[transition-state theory on PBEsol] Zn/Ti(0001) (single adatom, B step, triangular microfacet) (remark: the same calculation in r2SCAN+rVV10 missed its lab check on barriers): rate per path of hopping on the terrace (25 °C) = 1.8e+10 s⁻¹, rate per path of hopping on the terrace (100 °C) = 5e+10 s⁻¹
[transition-state theory on r²SCAN+rVV10 with PBEsol's prefactor] In/Rh(111) (single adatom, B step, triangular microfacet) (remark: this method missed its lab check on barriers; the slab's magnetism may be an artefact): rate per path of hopping on the terrace (25 °C) = 4.5e+10 s⁻¹
[transition-state theory on RPBE with PBEsol's prefactor] one Fe adatom at the A step of Pd(111), the step with a square microfacet (remark: the same calculation in r2SCAN+rVV10 missed its lab check on barriers; the adatom is metastable, as it's lower once it enters or rearranges the surface; the slab's magnetism may be an artefact): rate per path of hopping on the terrace (25 °C) = 3.8e+10 s⁻¹, rate per path of hopping on the terrace (100 °C) = 9.2e+10 s⁻¹
[transition-state theory on PBEsol] a single Pt adatom at an A step (with a square microfacet) of Ru(0001) (remark: the same calculation in r2SCAN+rVV10 missed its lab check on barriers): rate per path of hopping on the terrace (25 °C) = 7.6e+06 s⁻¹, rate per path of hopping on the terrace (100 °C) = 9.4e+07 s⁻¹, rate per path of hopping on the terrace (250 °C) = 1.6e+09 s⁻¹, rate per path of hopping on the terrace (400 °C) = 8e+09 s⁻¹
[transition-state theory on RPBE with PBEsol's prefactor] a single Al adatom at a B step (with a triangular microfacet) of Hf(0001) (remark: the same calculation in r2SCAN+rVV10 missed its lab check on barriers): rate per path of hopping on the terrace (25 °C) = 7.3e+07 s⁻¹, rate per path of hopping on the terrace (100 °C) = 6.9e+08 s⁻¹, rate per path of hopping on the terrace (250 °C) = 8.9e+09 s⁻¹, rate per path of hopping on the terrace (400 °C) = 3.7e+10 s⁻¹